{"formula": "tetragonal LaAlN2 (lanthanum aluminum nitride)", "sg": "I-42d", "xc": "HSE06", "ΔH_f [eV/atom]": -1.27}